ordered PbSi1.5Ge2.5 [I-4m2] by rev-vdW-DF2 => D(E) averaged from about 0.2 eV below to about 0.2 eV above EF 0.094 states/eV per atom, Voigt–Reuss–Hill shear modulus 30.90 GPa, modulus of elasticity (Hill average) 77.31 GPa, elastic stiffness constant C11 97.63 GPa, elastic stiffness constant C12 25.80 GPa, elastic stiffness constant C13 34.50 GPa
AgCuPdAl [F-43m] by WC => D(E) averaged from about 0.2 eV below to about 0.2 eV above EF 0.324 states/eV per atom, mean carrier speed at the Fermi energy 10.80 10⁵ m/s
PtHgSeTe [P4/mmm] by r2SCAN meta-GGA => D(E) averaged from about 0.2 eV below to about 0.2 eV above EF 0.474 states/eV per atom, mean carrier speed at the Fermi energy 9.079 10⁵ m/s
Rh-Cu compound RhCu3 [Cmme] by DFT (PBE) => D(E) averaged from about 0.2 eV below to about 0.2 eV above EF 0.709 states/eV per atom
titanium tantalum silicide (TiTa2Si6) [C222], -3% [010] uniaxial strain by DFT-LDA => D(E) averaged from about 0.2 eV below to about 0.2 eV above EF 0.221 states/eV per atom, energy difference ΔE with respect to the unstrained lattice 16.06 meV per atom, σ (uniaxial, tension positive) -12.89 GPa
Li-Au compound LiAu2 [P-3m1] by DFT (PBE) => D(E) averaged from about 0.2 eV below to about 0.2 eV above EF 0.253 states/eV per atom, mean carrier speed at the Fermi energy 11.97 10⁵ m/s
Mo-Cd compound MoCd6 [Fm-3m] by vdW-DF (remark: doubtful) => D(E) averaged from about 0.2 eV below to about 0.2 eV above EF 0.489 states/eV per atom, spin polarisation in the vicinity of the Fermi level -22.89 %
Al [Fm-3m] by r2SCAN meta-GGA => D(E) averaged from about 0.2 eV below to about 0.2 eV above EF 0.349 states/eV per atom, mean carrier speed at the Fermi energy 15.44 10⁵ m/s, Voigt–Reuss–Hill shear modulus 44.74 GPa, modulus of elasticity (Hill average) 115.6 GPa, elastic stiffness constant C11 144.5 GPa, elastic stiffness constant C12 66.98 GPa; vs experiment: shear modulus 25.5 GPa (293 K, 99.99% purity), Young's modulus 70 GPa (fcc), C11 107.3 GPa (fcc, single crystal, 298 K), C12 60.9 GPa (fcc, single crystal)